| Compound | Symmetry | Case | Theory | Remark | Result |
|---|---|---|---|---|---|
| Li4OBr2 | I4/mmm | - | HSE | - | volume 15.0 Å³/atom |
| YRh2B2C | I4/mmm | - | GGA-PBEsol | without LO-TO splitting | top optical phonon 1286 cm-1 |
| Ca4TiRuO8 | Cmmm | - | GGA-PBEsol | - | volume 12.3 Å³/atom |
| TiAgAl3 | P3m1 | under an applied pressure of 10 GPa | GGA-PBEsol | - | density of states within about 0.2 eV of the Fermi level 0.592 states/eV per atom |